Calculated properties

r2SCAN+rVV10 gives 4H-SnS₂ (P = 6 GPa) a median energy of the optical transitions of 5.665 eV.